DFT results

| formula | space group | case | functional | result |
|---|---|---|---|---|
| As2PtSi3 | P1, No. 1 | gold substitutional on platinum (site 2 of 2), 1 out of 6 | DFT-r2SCAN | lattice parameter along the a axis 5.000 Å; length of lattice vector b 5.706 Å; unit cell dimension c 8.348 Å; average bond length at the dopant site (6 nearest neighbors) 2.549 Å; volumetric strain based on volume per atom 1.121 % |
| Ni2Si2Ti | I4/mmm, No. 139 | aluminum substitutional on silicon, 25% Al-doped | DFT-r2SCAN | lattice parameter along the a axis 3.597 Å; unit cell dimension c 10.06 Å; average bond length at the dopant site (5 nearest neighbors) 2.303 Å; volumetric strain based on volume per atom 2.328 % |
| Mg2O6WZn | R3, No. 146 | silver substitutional on magnesium (site 2 of 2), 1 out of 8 | DFT-r2SCAN | lattice parameter along the a axis 5.199 Å; unit cell dimension c 13.95 Å; average bond length at the dopant site (6 nearest neighbors) 2.235 Å; volumetric strain based on volume per atom 2.329 % |
| Fe4CoGa2 | R-3m | - | DFT-PBEsol | lattice parameter along the a axis 3.988 Å; unit cell dimension c 17.40 Å; mass density 8.768 g/cc; mean nearest-neighbor separation 2.401 Å; shortest interatomic distance 2.330 Å |